Calculated properties

α-Al2O3 (R-3c), N on O's site next to a vacancy of Al, charge -1, spin 1/2, about C1 symmetry, nucleus: Al with 6 O at 1.84 to 1.96 Å, 2.72 Å from the atom with the most spin by DD-PBE0 on HSE06 geometries (remark: the isotropic part lacks core polarization) → ²⁷Al isotropic hyperfine coupling constant 31.2 MHz, axial hyperfine coupling constant b of ²⁷Al with A∥ = a + 2b 2.45 MHz
wurtzite aluminum nitride (P6₃mc, #186), C-on-N substitution (C_{N}), charge 0, spin 1/2, about Cs symmetry, nucleus: Al with 4 N at 1.89 to 1.91 Å, 2.98 Å from the atom with the most spin by r2SCAN on HSE06 geometries (remark: the isotropic part lacks core polarization) → ²⁷Al isotropic hyperfine coupling constant 4.29 MHz, axial hyperfine coupling constant b of ²⁷Al with A∥ = a + 2b 0.33 MHz